GGA-PBEsol predicts that SnCuBa (C2/m, monoclinic) has a shortest interatomic distance d_min of 2.564 Å.

GGA-PBEsol predicts that the (110) surface of PuIn (P4/mmm) (6.6 Å film) has a DOS within ~0.2 eV of EF of 3.703 states/eV per atom, a spin polarization near the Fermi level of 87.81 % and a highest spin moment of any atom of 5.234 μB.

GGA-PBEsol predicts that a (110) slab of In4La5Sr (P4/mmm, tetragonal) (d_slab = 11.0 Å) has a DOS within ~0.2 eV of EF of 1.180 states/eV per atom.

SG4 predicts that a Sc_i× center in Ga3RuSc3Ge2 (P31m, trigonal) (54 atoms/cell) has a DOS within ~0.4 eV of EF of 0.381 states/eV per atom.

HLE17 predicts that a (11-20) slab of Al2B2P3Sb (R3m, rhombohedral) (d_slab = 9.1 Å) has a valence band maximum below the vacuum level of 6.2 eV.

GGA-PBEsol gives In2PtY6 (P-62m, hexagonal) a DOS within ~0.4 eV of EF of 1.343 states/eV per atom.

r²SCAN gives a (100) slab of SnRh3 (I4/mmm, tetragonal) (d_slab = 4.0 Å) a surface energy of 1.9 J/m2.

GGA-PBEsol predicts that TiCsSe2 (C2/c, monoclinic) has a computed energy band gap of 0.3 eV.

r²SCAN gives a (111) slab of Tl3Sm (Pm-3m, cubic) (d_slab = 5.5 Å) a surface energy of 0.6 J/m2.

HSE predicts that ordered In0.6Ga0.4As0.6Sb0.4 (F222, orthorhombic) has a computed energy band gap of 0.2 eV.

GGA-PBEsol predicts that a Mn_i× center in CrMn4O8 (C2/m, monoclinic) (26 atoms/cell) (remark: not the ground state) has a DOS within ~0.4 eV of EF of 0.468 states/eV per atom, a spin polarization near the Fermi level of -50.15 %, a net magnetic moment of the simulation cell (spin only) of 35.26 μB and a highest spin moment of any atom of 3.826 μB.

r²SCAN gives the (100) surface of ScSeS (P-1) (7.4 Å film) a surface energy of 0.7 J/m2.

HSE predicts that a (100) slab of CuPd2Hf (I4/mmm, tetragonal) (d_slab = 9.8 Å) has a WF of 4.1 eV.

r2SCAN+D3(BJ) predicts that Cl substituting for Se (site 2 of 2) in InGa5Se2S4 (Cm) (1 in 6) has a lattice parameter along the a axis of 15.97 Å, a unit-cell edge length b of 3.675 Å, a length of lattice vector c of 11.69 Å, an average of the 3 shortest interatomic distances from the doping site of 2.561 Å and a relative change in mean atomic volume of 0.178 %.

r²SCAN predicts that a (010) slab of Pt5Co (Cmmm, orthorhombic) (d_slab = 17.4 Å) has a net spin moment of 0.6 μB per atom.

HSE predicts that Al2ZnO4 spinel has a computed largest gap near EF of 6.002 eV and a computed energy gap between occupied and unoccupied states of 6.002 eV.

HISS predicts that an Al_Nb center in C15 Cr2Nb (Fd-3m, cubic) (substitution level 1/8) has a DOS within ~0.4 eV of EF of 0.455 states/eV per atom.

HSE gives Mg substituting for Ti in tetragonal PbTiO3 (P4mm) (1 in 8) (remark: doubtful: it includes the strain energy of another functional's geometry) a ΔE_sub of 6.5 eV.

rVV10 gives A15 Mo3Al (Pm-3n) a DOS within ~0.4 eV of EF of 0.482 states/eV per atom.

r2SCAN+rVV10 gives Ga8Ni3CoBa4 (Cm, monoclinic) a DOS within ~0.4 eV of EF of 0.608 states/eV per atom.

DFT-LDA predicts that a (100) film of Sc6CN2 (about 14 Å thick (on the ordered crystal's own axes), with Ga for the outermost Sc) has a DOS within ~0.2 eV of EF of 0.444 states/eV per atom.

HSE gives a (10-10) slab of NiCo3 (P63/mmc, hexagonal) (d_slab = 8.5 Å) (remark: doubtful: the cells may be in different spin or electronic states, so their differences needn't come from the stated change) a DOS within ~0.2 eV of EF of 0.315 states/eV per atom, a spin polarization near the Fermi level of -30.55 % and a highest spin moment of any atom of 2.082 μB.

GGA-PBEsol predicts that a V_C× center (site 5 of 7) in Ta4Hf3C7 (P1, triclinic) (42 atoms/cell) (remark: doubtful: it relaxed to a cell whose proportions differ from the given one's by over 8%) has a DOS within ~0.4 eV of EF of 0.268 states/eV per atom.

N12 gives Ag2Ni4Mg5Li7 (Cm, monoclinic) (remark: doubtful: it includes the strain energy of another functional's geometry) an excess enthalpy over a mechanical mixture of P-3m1 Mg6Ni2Ag and P-3m1 Li6Ni2Ag of -7.412 meV/atom.